Computed values

When a Zr₂Co₂Sn(1 0 0) slab (Cmmm) (3.9 Å thin film) is calculated with HSE06, the calculated band gap is 0.00 eV.
When a Hf₄C₃N(1 1 0) slab (P4/mmm) (11.4 Å thin film) is calculated with HSE06, the calculated band gap is 0.00 eV.
When YAg (R-3m) is calculated with r2SCAN, the lattice constant a is 5.124 Å, the lattice constant c is 6.285 Å, the density is 6.859 g/cm³, the mean distance to the nearest neighbour is 3.138 Å and the mean distance from Ag to its 8 nearest neighbours is 3.139 Å.
We ran BEEF-vdW on a LaRuNiAs₂(1 0 0) slab (P4/nmm) (6.4 Å thin film) and found that its density of states within about 0.2 eV of the Fermi level is 0.767 states/eV per atom.
We ran r²SCAN+rVV10 on CoTeI (C2/m) and found that its formation energy is -0.29 eV per atom.
When a neutral tungsten antisite on the hafnium site (W_Hf) in HfWN (P3m1) (27-atom simulation cell, with respect to the elemental phases) is calculated with PBEsol, the formation energy is 2.27 eV.
When Ti₂V₃W (R-3m) is calculated with PBEsol, the volume is 15.0 Å³ per atom.
When the (10-10) surface of Y3Pd2Zn (P-3m1) (8.5 Å film) is calculated with r2SCAN, the mean distance to the nearest neighbour is 2.842 Å, the distance between the film's outermost nuclei is 7.165 Å and the shortest distance between two atoms is 2.728 Å.
We ran PET-OMat-S (machine-learned potential) on a Ti₄AuZn(1 1 0) slab (P4/mmm) (6.4 Å thin film) and found that its surface energy is 1.78 J/m².
We ran BEEF-vdW on La₃Y₅S₈ (R-3m) and found that its density of states within about 0.4 eV of the Fermi level is 0.541 states/eV per atom.
We ran rVV10 on a two-dimensional structure of SnBiSe (P3m1) (1-layer slab) and found that its cleavage energy is 0.92 J/m².
We ran HSE06 on the (110) surface of RhCo4 (I4/mmm) (7.2 Å film) (remark: doubtful: the cells may be in different spin or electronic states, so their differences needn't come from the stated change) and found that its net magnetic moment is 1.81 μB per atom.
When a WGeAs(1 0 0) slab (C2/m) (12.0 Å thin film) is calculated with PBEsol, the calculated band gap is 0.00 eV.
We ran EV93 on a neutral selenium vacancy defect (Vac_Se) (next to 3 In and 1 Sn) in SnGeIn₄Se₈ (R3m) (calculated in a cell of 28 atoms) and found that its density of states within about 0.4 eV of the Fermi level is 0.072 states/eV per atom.
When Te substituting for Br in RbCaBrI2 (P21/m) (1 in 6) is calculated with r2SCAN, the calculated widest gap near the Fermi level is 2.312 eV and the calculated gap between filled and empty levels is 0.671 eV.
We ran HSE06 on CaTiP₂O₈ (C2/m) and found that its lattice constant a is 8.045 Å, its lattice constant b is 5.218 Å and its lattice constant c is 7.052 Å.